r2SCAN+D3(BJ) predicts that a neutral I-on-Te antisite (next to 1 Cr and 2 Te) in CrTe2I (C2/m) (24-atom cell) has an average outward displacement of the defect's nearest neighbors of 0.129 angstrom and a largest atomic shift in the host crystal of 0.438 angstrom. DFT (r2SCAN) predicts that a neutral vacancy on the Ni sublattice (site 1 of 2) in monoclinic Ni-Cu-Al compound Ni2CuAl3 (P21/m) (24-atom supercell) has an average outward displacement of the defect's nearest neighbors of -0.037 angstrom and a largest atomic shift in the host crystal of 0.052 angstrom. DFT (r2SCAN) predicts that a neutral vacancy on the Nb sublattice (6-fold site) in hexagonal Nb-Co compound NbCo (P63/mmc) (36-atom supercell) has an average outward displacement of the defect's nearest neighbors of -0.186 angstrom and a largest atomic shift in the host crystal of 0.192 angstrom. DFT (PBEsol) gives a neutral Cr vacancy in VCrMnSi (F-43m) (32-atom cell) an average outward displacement of the defect's nearest neighbors of -0.084 angstrom and a largest atomic shift in the host crystal of 0.095 angstrom. DFT (r2SCAN) predicts that neutral antisite Al on the In sublattice (site 2 of 2) in orthorhombic indium gallium aluminum phosphide In3Ga3Al2P8 (Pmm2) (64-atom supercell) has an average outward displacement of the defect's nearest neighbors of -0.144 angstrom and a largest atomic shift in the host crystal of 0.152 angstrom. DFT (r2SCAN) predicts that neutral antisite Pt on the Sn sublattice in tetragonal Mg-Pt-Sn compound MgPt6Sn (P4/mmm) (32-atom supercell) has an average outward displacement of the defect's nearest neighbors of -0.022 angstrom and a largest atomic shift in the host crystal of 0.029 angstrom. DFT (PBEsol) predicts that neutral antisite Mg on the Ba sublattice in trigonal Ba-Mg-Ga compound Ba2Mg6Ga3 (P31m) (33-atom supercell) (remark: doubtful: the cell's symmetry or starting geometry may have kept it from a lower structure) has an average outward displacement of the defect's nearest neighbors of -0.046 angstrom and a largest atomic shift in the host crystal of 0.161 angstrom. DFT (PBEsol) gives a neutral vacancy on the O sublattice (site 4 of 6) in orthorhombic barium lanthanum cobalt oxide Ba2La2Co4O11 (Pmmm) (38-atom supercell) an average outward displacement of the defect's nearest neighbors of 0.004 angstrom and a largest atomic shift in the host crystal of 0.259 angstrom. DFT (r2SCAN) predicts that a neutral vacancy on the Cr sublattice in hexagonal niobium chromium silicide Nb2Cr3Si (P63/mmc) (36-atom supercell) has an average outward displacement of the defect's nearest neighbors of -0.043 angstrom and a largest atomic shift in the host crystal of 0.073 angstrom. DFT (PBEsol) predicts that a neutral vacancy on the Ni sublattice in rhombohedral nickel platinum fluoride NiPtF6 (R-3) (32-atom supercell) has an average outward displacement of the defect's nearest neighbors of 0.074 angstrom and a largest atomic shift in the host crystal of 0.077 angstrom. DFT (r2SCAN) gives a neutral Ni vacancy in NbNiSn (F-43m) (24-atom cell) an average outward displacement of the defect's nearest neighbors of -0.165 angstrom and a largest atomic shift in the host crystal of 0.448 angstrom. DFT (r2SCAN) predicts that neutral antisite La on the Sr sublattice in tetragonal strontium lanthanum titanium oxide SrLaTi2O6 (I-42m) (40-atom supercell) has an average outward displacement of the defect's nearest neighbors of -0.036 angstrom and a largest atomic shift in the host crystal of 0.060 angstrom. r2SCAN+D3(BJ) predicts that a neutral vacancy on the Se sublattice (site 3 of 3) in monoclinic gallium selenide Ga2Se3 (C2/m) (30-atom supercell) has an average outward displacement of the defect's nearest neighbors of -0.066 angstrom and a largest atomic shift in the host crystal of 0.651 angstrom. DFT (r2SCAN) predicts that neutral antisite Nb on the Zr sublattice (site 1 of 2) in tetragonal hafnium zirconium niobium nitride HfZr2NbN4 (I-4m2) (32-atom supercell) has an average outward displacement of the defect's nearest neighbors of -0.001 angstrom and a largest atomic shift in the host crystal of 0.036 angstrom. DFT (r2SCAN) gives a neutral Nb vacancy (site 1 of 2) in Nb3MoN4 (P-6m2) (32-atom cell) an average outward displacement of the defect's nearest neighbors of 0.044 angstrom and a largest atomic shift in the host crystal of 0.079 angstrom. hybrid DFT (HSE06) predicts that a neutral vacancy on the Te sublattice (site 2 of 4) in rhombohedral Cd6MgSe3Te4 (R3m) (42-atom supercell) has an average outward displacement of the defect's nearest neighbors of -0.194 angstrom and a largest atomic shift in the host crystal of 1.206 angstrom. r2SCAN+D3(BJ) gives a neutral vacancy on the S sublattice (site 1 of 2) in trigonal Pt3S2Se2Te2 (P3m1) (36-atom supercell) an average outward displacement of the defect's nearest neighbors of 0.131 angstrom and a largest atomic shift in the host crystal of 0.268 angstrom. DFT (r2SCAN) predicts that a neutral Ag vacancy (next to 6 Ag, 4 Au and 2 Pt) in PtAuAg2 (Pmm2) (32-atom cell) has an average outward displacement of the defect's nearest neighbors of -0.042 angstrom and a largest atomic shift in the host crystal of 0.073 angstrom. DFT (r2SCAN) gives a neutral vacancy on the In sublattice (site 6 of 6) in triclinic In6P3As2Sb (P1) (36-atom supercell) an average outward displacement of the defect's nearest neighbors of -0.651 angstrom and a largest atomic shift in the host crystal of 2.312 angstrom. DFT (r2SCAN) predicts that a neutral vacancy on the Cu sublattice in hexagonal calcium copper antimonide CaCuSb (P63/mmc) (24-atom supercell) has an average outward displacement of the defect's nearest neighbors of -0.047 angstrom and a largest atomic shift in the host crystal of 0.055 angstrom. DFT (r2SCAN) predicts that a neutral Ge vacancy (site 3 of 3) in SnGe7 (R3) (32-atom cell) has an average outward displacement of the defect's nearest neighbors of -0.318 angstrom and a largest atomic shift in the host crystal of 1.129 angstrom. DFT (r2SCAN) predicts that a neutral vacancy on the Sn sublattice (9-fold site) in tetragonal Ta-Ni-Sn compound Ta4Ni5Sn5 (I-4) (28-atom supercell) has an average outward displacement of the defect's nearest neighbors of -0.051 angstrom and a largest atomic shift in the host crystal of 0.152 angstrom. DFT (r2SCAN) gives a neutral vacancy on the Ga sublattice (site 1 of 3) in tetragonal Mg-Pd-Ga compound Mg2PdGa8 (P4/mmm) (33-atom supercell) an average outward displacement of the defect's nearest neighbors of -0.173 angstrom and a largest atomic shift in the host crystal of 1.234 angstrom. DFT (r2SCAN) gives a neutral vacancy on the Sn sublattice (site 4 of 4) in monoclinic tin germanide Sn2Ge3 (Cm) (30-atom supercell) an average outward displacement of the defect's nearest neighbors of -0.326 angstrom and a largest atomic shift in the host crystal of 0.387 angstrom.